Calculated properties

r2SCAN predicts that the Ti-terminated C49 TiSi2(010) / 8 Cl atoms per nm² / Si2-terminated C49 TiSi2(010) junction (layers listed bottom to top, close-packed directions aligned) (remark: an idealized interface) has a net Bader charge of the Cl normalized to interface area of -5.2 e/nm².